r2SCAN+rVV10 gives PdP8 (C2/m) a volume per atom of 19.2 A^3/atom.